Compound  Symmetry  Method  Remark  Energy of formation [eV/atom]
Au2CuSbSe4  I-42m  r2SCAN+D4  -  0.0
Ni4Cr  I4/m  r2SCAN+rVV10  -  0.1
In4Al3N7  R3m  PET-MAD-S 1.6 (machine-learned potential)  -  -0.6
Ba3Fe2S6  I4/mmm  DFT-r2SCAN  not the ground state  -1.6
HgCd2MgS4  Amm2  DFT-PBEsol  -  -0.7
MoAlSiN  P63mc  SCAN+rVV10  -  -0.1
LiAgAsCl6  C2  DFT-r2SCAN  -  -1.0
TaSiP  P4/nmm  MACE-MPA-0 (machine-learned potential)  -  -0.6
ZrSc2N3  P-3m1  DFT-HSE06  doubtful: it includes the strain energy of another functional's geometry  -2.0
Ba2AuN  R3m  PET-MAD-S 1.6 (machine-learned potential)  -  -0.7
RuRh3  P-6m2  DFT-PBEsol  -  0.0
ordered Ga0.75Al0.25As  P3m1  DFT-r2SCAN  -  -0.5
ordered Sn0.25Ge1.75Pb  P3m1  DFT-PBEsol  -  0.3
AsSb3Se2Te4  R3m  mBEEF  doubtful: it includes the strain energy of another functional's geometry  -0.1
Ca2N2H  C2/c  PET-OMat-S (machine-learned potential)  -  -0.6
Sc3InAlN5  I4mm  DFT-PBEsol  -  -1.4
SnV2  I4/mmm  OFR2  -  -0.1
Ga2Ni4ZrSc  P-6m2  DFT-PBEsol  -  -0.6
AgH3NI  P21/m  DFT-PBEsol  -  -0.4
Mg2Ge4Te2SSe3  Cm  DFT-PBEsol  -  -0.5
Al2BNP2  Cm  DFT (LDA)  -  -0.7
InGaSeTe  P3m1  r2SCAN+D3(BJ)  -  -0.5
SnZn2In  Fm-3m  PET-OMAD-S (machine-learned potential)  -  0.1
SnMoZr6  Pm-3  DFT-r2SCAN  -  -0.1
V2SrBa2O8  R-3m  r2SCAN+D3(BJ)  -  -3.1
SnZn2AuSr  I4mm  WC  -  -0.4
Sb4SSeTe4  Cm  r2SCAN+D3(BJ)  -  -0.2
GaYF6  Fm-3m  DFT-PBEsol  -  -3.4
ordered In0.5Ga0.5S  C2  DFT (LDA)  -  -0.5
CdHgZn4Se6  P3m1  DFT-r2SCAN  -  -0.7
ordered Ta0.5Nb0.5W5  P-1  SevenNet-0 (machine-learned potential)  -  -0.1
AuCaGe  P63/mmc  rev-vdW-DF2  doubtful: it includes the strain energy of another functional's geometry  -0.7